{"formula": "θ-Al2O3", "sg": "C2/m", "case": "Hf on Al's site next to a vacancy of O, in its lowest form at each charge", "xc": "r2SCAN", "remark": "the supercell may bias an open shell's anisotropy; not checked against measurements", "biaxial strain coefficient of the formation energy, (001) plane, tensile strain positive, charge state q = 0 [meV/%]": -156, "strain derivative of the defect formation energy under uniaxial tension along [100], charge state 0 [meV/%]": -6}